First-principles data

We ran harmonic transition-state theory on rev-vdW-DF2 on cyclo[C(C(C)(CH))CHCHC(CH2)CHCH](ads) + O(ads) → cyclo[C(C(C)2)CHCHC(CH2)CHCH](ads) + OH(ads) on Ru(0001) (remark: this method missed its lab check on barriers) and found that its log10 of the forward rate constant in s⁻¹ at 200 °C, per site at unit coverages is -2.1, its log10 of the forward rate constant in s⁻¹ at 300 °C, per site at unit coverages is 0.7, its log10 of the forward rate constant in s⁻¹ at 400 °C, per site at unit coverages is 2.6 and its log10 of the reverse rate coefficient in s⁻¹ per surface site at 300 °C, for unit coverages of the reacting species is 5.5.
We ran harmonic transition-state theory on r2SCAN+rVV10//rev-vdW-DF2 on the splitting of surface-bound Ta(HI)(NH)I into surface-bound Ta(NH)I and HI on the nitrogen-terminated (10-11) face of the epsilon phase of TaN (remark: the same calculation in rev-vdW-DF2 missed its lab check on barriers) and found that its log10 k_fwd (s⁻¹) at 200 °C is 10.6, its log10 k_fwd (s⁻¹) at 300 °C is 10.9, its log10 k_fwd (s⁻¹) at 400 °C is 11.1 and its log10 of the reverse rate coefficient in s⁻¹ per surface site at 300 °C, for unit coverages of the reacting species is 8.9.
We ran harmonic transition-state theory on RPBE//rev-vdW-DF2 on the reaction NH3(a) → NH2(a) + H(a) on Al-terminated γ-TiAl(110) and found that its log10 k_fwd (s⁻¹) at 200 °C is 2.4, its log10 k_fwd (s⁻¹) at 300 °C is 4.1, its log10 k_fwd (s⁻¹) at 400 °C is 5.3, its log10 of the reverse rate coefficient in s⁻¹ per surface site at 300 °C, for unit coverages of the reacting species is 0.6 and its log10 of the reactive sticking coefficient at 300 °C is -6.6.
When the reaction CH3CNC* + O* → CH2CNC* + OH* on Rh(111) is calculated with harmonic transition-state theory on rev-vdW-DF2 (remark: this method missed its lab check on barriers), the log10 of the forward rate constant in s⁻¹ at 200 °C, per site at unit coverages is 1.9, the log10 of the forward rate constant in s⁻¹ at 300 °C, per site at unit coverages is 3.6, the log10 of the forward rate constant in s⁻¹ at 400 °C, per site at unit coverages is 4.9 and the log10 of the reverse rate coefficient in s⁻¹ per surface site at 300 °C, for unit coverages of the reacting species is 6.3.
When CHCH2OH(ads) → CCH2OH(ads) + H(ads) on the Ir(111) surface is calculated with harmonic transition-state theory on r2SCAN+rVV10//rev-vdW-DF2 (remark: the same calculation in rev-vdW-DF2 missed its lab check on barriers), the log10 k_fwd (s⁻¹) at 200 °C is 9.8, the log10 k_fwd (s⁻¹) at 300 °C is 10.3, the log10 k_fwd (s⁻¹) at 400 °C is 10.7 and the log10 of the reverse rate coefficient in s⁻¹ per surface site at 300 °C, for unit coverages of the reacting species is 4.3.
When the transfer of one chlorine atom from adsorbed Mo(NH3)Cl3 to the Mo/N-terminated β-Mo2N(001) surface to leave adsorbed Mo(NH3)Cl2 is calculated with harmonic transition-state theory on optB88-vdW//rev-vdW-DF2 (remark: the same calculation in rev-vdW-DF2 missed its lab check on barriers), the log10 k_fwd (s⁻¹) at 200 °C is 12.4, the log10 k_fwd (s⁻¹) at 300 °C is 12.4, the log10 k_fwd (s⁻¹) at 400 °C is 12.4 and the log10 of the reverse rate coefficient in s⁻¹ per surface site at 300 °C, for unit coverages of the reacting species is 10.1.
When the conversion of AlH(N(CH3)3) adsorbed on Cu(111) into surface-bound Al(N(CH3)3) and one hydrogen adatom is calculated with harmonic transition-state theory on RPBE//rev-vdW-DF2, the log10 k_fwd (s⁻¹) at 200 °C is 9.1, the log10 k_fwd (s⁻¹) at 300 °C is 9.7, the log10 k_fwd (s⁻¹) at 400 °C is 10.2 and the log10 of the reverse rate coefficient in s⁻¹ per surface site at 300 °C, for unit coverages of the reacting species is 11.1.
We ran harmonic transition-state theory on optB88-vdW//rev-vdW-DF2 on the reaction MoH(CO)2* → MoH(CO)* + CO* on Mo(110) (remark: the same calculation in rev-vdW-DF2 missed its lab check on barriers) and found that its log10 k_fwd (s⁻¹) at 200 °C is 8.2, its log10 k_fwd (s⁻¹) at 300 °C is 9.1, its log10 k_fwd (s⁻¹) at 400 °C is 9.7 and its log10 of the reverse rate coefficient in s⁻¹ per surface site at 300 °C, for unit coverages of the reacting species is 10.9.
When the reaction Ni(Cp)* + H* → Ni* + CpH* on Ni-terminated δ-Ni2Si(100) (axes b < a < c) is calculated with harmonic transition-state theory on rev-vdW-DF2 (remark: this method missed its lab check on barriers; the saddle is only one stage's, and another may be higher; DFT didn't follow the whole path), the log10 of the forward rate constant in s⁻¹ at 200 °C, per site at unit coverages is 6.0, the log10 of the forward rate constant in s⁻¹ at 300 °C, per site at unit coverages is 7.1, the log10 of the forward rate constant in s⁻¹ at 400 °C, per site at unit coverages is 8.0 and the log10 of the reverse rate coefficient in s⁻¹ per surface site at 300 °C, for unit coverages of the reacting species is 8.7.
We ran harmonic transition-state theory on optB88-vdW//rev-vdW-DF2 on the reaction cyclo[C(CH2CH3)(Si)CHCHCHCH]* → (EtCp)* + Si* on Si-terminated IrSi(011) (axes b < a < c) (remark: the same calculation in rev-vdW-DF2 missed its lab check on barriers) and found that its log10 k_fwd (s⁻¹) at 200 °C is 6.9, its log10 k_fwd (s⁻¹) at 300 °C is 8.0, its log10 k_fwd (s⁻¹) at 400 °C is 8.8 and its log10 of the reverse rate coefficient in s⁻¹ per surface site at 300 °C, for unit coverages of the reacting species is 6.7.
When the reaction Al(N(CH3)2)I* → Al(N(CH3)2)* + I* on Al-terminated θ-CuAl2(001) is calculated with harmonic transition-state theory on optB88-vdW//rev-vdW-DF2 (remark: the same calculation in rev-vdW-DF2 missed its lab check on barriers; the surface itself rearranges), the log10 k_fwd (s⁻¹) at 200 °C is 6.2, the log10 k_fwd (s⁻¹) at 300 °C is 7.3, the log10 k_fwd (s⁻¹) at 400 °C is 8.0 and the log10 of the reverse rate coefficient in s⁻¹ per surface site at 300 °C, for unit coverages of the reacting species is 11.6.
When the reaction WCp2* → W(cyclo[CCHCHCHCH])(Cp)* + H* on W(110) is calculated with harmonic transition-state theory on optB88-vdW//rev-vdW-DF2 (remark: the same calculation in rev-vdW-DF2 missed its lab check on barriers), the log10 k_fwd (s⁻¹) at 200 °C is 9.8, the log10 k_fwd (s⁻¹) at 300 °C is 10.4, the log10 k_fwd (s⁻¹) at 400 °C is 10.8 and the log10 of the reverse rate coefficient in s⁻¹ per surface site at 300 °C, for unit coverages of the reacting species is 2.7.
We ran harmonic transition-state theory on optB88-vdW//rev-vdW-DF2 on the reaction Rh(C2H4)2(Cp)* → Rh(C2H4)2* + (Cp)* on Al/Rh-terminated RhAl(110) (remark: the same calculation in rev-vdW-DF2 missed its lab check on barriers; the saddle is mainly another motion than the bond's breaking) and found that its log10 k_fwd (s⁻¹) at 200 °C is 1.6, its log10 k_fwd (s⁻¹) at 300 °C is 3.5, its log10 k_fwd (s⁻¹) at 400 °C is 4.8, its log10 of the reverse rate coefficient in s⁻¹ per surface site at 300 °C, for unit coverages of the reacting species is -10.0 and its log10 of the reactive sticking coefficient at 300 °C is -6.8.
When Si2Cl6(ads) → 2 SiCl3(ads) on CoSi2(111) with Si termination is calculated with harmonic transition-state theory on r2SCAN+rVV10//rev-vdW-DF2 (remark: the same calculation in rev-vdW-DF2 missed its lab check on barriers; only an estimate, as no saddle converged), the log10 k_fwd (s⁻¹) at 200 °C is -5.9, the log10 k_fwd (s⁻¹) at 300 °C is -2.6, the log10 k_fwd (s⁻¹) at 400 °C is -0.3, the log10 of the reverse rate coefficient in s⁻¹ per surface site at 300 °C, for unit coverages of the reacting species is -19.2 and the log10 of the reactive sticking coefficient at 300 °C is -15.6.
We ran harmonic transition-state theory on r2SCAN+rVV10//rev-vdW-DF2 on the elementary step TiI4* + SiH3* → TiI3* + SiH3I* on Si/Ti-terminated Ti5Si3(0001) (remark: the same calculation in rev-vdW-DF2 missed its lab check on barriers; run without spin, with rev-vdW-DF2's change with spin added; the program warned about an electronic state) and found that its log10 of the forward rate constant in s⁻¹ at 200 °C, per site at unit coverages is 0.1, its log10 of the forward rate constant in s⁻¹ at 300 °C, per site at unit coverages is 2.2 and its log10 of the forward rate constant in s⁻¹ at 400 °C, per site at unit coverages is 3.6.
We ran harmonic transition-state theory on rev-vdW-DF2 on the reaction Rh(Me-amd)* → Rh(CH3NC(CH2)NCH3)* + H* on Si-terminated MnP-type RhSi(011) (axes b < a < c) (Me-amd: N,N'-dimethylacetamidinate) (remark: this method missed its lab check on barriers) and found that its log10 k_fwd (s⁻¹) at 200 °C is -0.9, its log10 k_fwd (s⁻¹) at 300 °C is 1.3, its log10 k_fwd (s⁻¹) at 400 °C is 2.8 and its log10 of the reverse rate coefficient in s⁻¹ per surface site at 300 °C, for unit coverages of the reacting species is 3.5.